First-principles data

RPBE gives FeCuCa$_{2}$O$_{4}$ in P4/mmm ((001)-plane biaxial strain: +1.2%) a mean density of states in a window of roughly ±0.2 eV centred on E$_{F}$ of 0.304 states/eV per atom, a spin polarization P close to the Fermi level of -52.59 % and a largest on-site spin moment of 3.028 Bohr magnetons. WC gives Cu$_{3}$Ni in Cmmm (at p = 1.5 GPa) a mean density of states in a window of roughly ±0.2 eV centred on E$_{F}$ of 0.510 states/eV per atom and an average v$_{F}$ of 5.467 10⁵ m/s.